Simulation summary

## Ni31GeO32 [Pm-3m]
r2SCAN+U results
bulk modulus K: 208 GPa

## Zr3ZnO [Cmcm]
r2SCAN results
shear modulus G: 81 GPa
Young's modulus (Y): 205 GPa

## gallium(III) molybdate [R-3]
r2SCAN results
ΔEf: -2.08 eV/atom

## Mg2GeSeBr2Cl2 [P3m1], sulfur on the chlorine site
the study of a defect (r2SCAN+rVV10, against HSE06's band edges, with one trapped carrier's self-interaction removed) results
formation energy of the defect with the Fermi level at mid-gap, under growth conditions that favour it: 0.04 eV